Computed values

r2SCAN+rVV10 gives the Ag2ZrF7(001) surface (space group No. 15) a surface energy per unit area of 0.5 J/m2.
When PNF2 (monoclinic, P21/c) is measured, the density is 2.239 g/cm³ (293 K). rev-vdW-DF2 predicts that PNF2 (space group No. 36) has a ρ of 2.46 g cm⁻³ and a formation energy with respect to competing phases of -79 meV per atom.
an optimally tuned hybrid with spin-orbit coupling gives Cu2MgSiTe4 (space group No. 121) a calculated E_gap of 1.6 eV.
Boltzmann equation in r2SCAN, with Cr's mass set to 101.1 predicts that Y3CrO6 (space group No. 148) (temperature: 300, grain: 20, mass of: Cr, mass: 101.1) (remark: without scattering by spins) has a directionally averaged κL at 300 K from the r2SCAN phonon BTE with one element's mass altered of 13.85 W/m-K, a r2SCAN Boltzmann-transport lattice thermal conductivity κl along the best-conducting direction at 300 K after mass substitution on one element of 14.76 W/m-K, a lattice thermal conductivity along the least conductive direction at 300 K (BTE, r2SCAN, one element's atomic mass modified) of 12.05 W/m-K, a κ_lat anisotropy ratio (max/min) at 300 K from the r2SCAN phonon BTE with mass substitution on a single element of 1.22, a r2SCAN BTE isotope-pure κph at T = 300 K, averaged over directions, with one element assigned a different mass of 13.88 W/m-K and an a-axis lattice thermal conductivity κ_lat at 300 K with mass substitution on one element (r2SCAN, phonon BTE) of 14.76 W/m-K.
r2SCAN+rVV10 gives Ca4Au5Ge3 (space group No. 6) a ρ of 8.95 g cm⁻³, a formation energy with respect to competing phases of 25 meV per atom, a cohesive energy of 4.07 eV/atom and a density of states at the Fermi level of 0.37 per eV per atom.
HSE06 predicts that Bi2Sn2S5 (space group No. 164) has a calculated E_gap of 0.8 eV.
a fit to the RPA's screening (on r2SCAN's bands) predicts that sulvanite-type copper tantalum telluride has an inverse range of the dielectric screening of 1.23 Å⁻¹.
HSE06 gives MgCdGe2As4 (space group No. 82) a calculated E_gap of 1.1 eV.
r2SCAN gives Ti2Ta3Mo4 (space group No. 164) a K0 of 201 GPa.
r2SCAN gives the (211) surface of delta-TaN (space group Fm-3m) (remark: perhaps lowered by a distortion) a surface energy per unit area of 1.4 J/m2.
Meep, on r2SCAN gives ErCr4Al8 (space group No. 139) a WGP extinction ratio at 193 nm of 17.5 dB and an optical transmission through the wire-grid polarizer (WGP) at 193 nm of 34 %.
r2SCAN+rVV10 gives Li2Cr2(PO4)3 (space group No. 2) a ρ of 3.15 g cm⁻³, a formation energy with respect to competing phases of 30 meV per atom and a cohesive energy of 5.36 eV/atom.
r2SCAN+U predicts that the (010) surface of Na4Ni3Sb2O10 (space group C2/m) has a surface energy per unit area of 1.0 J/m2.
r2SCAN predicts that iron diboride (FeB2) (space group No. 62) has a largest principal value of the r2SCAN BTE lattice thermal conductivity tensor at 300 K of 57.00 W/m-K and a lattice thermal conductivity enhancement on isotopic purification at 300 K (r2SCAN) of 5.2 %.
r2SCAN+U+rVV10 gives CaVSi2O6 (space group No. 15) a modulus of rigidity of 67 GPa and a Young's modulus E of 170 GPa.
HSE06 predicts that stannite AZTS has a minimum vertical separation between the two lowest conduction bands near the CBM (HSE06, up to 5 eV) of 2.07 eV.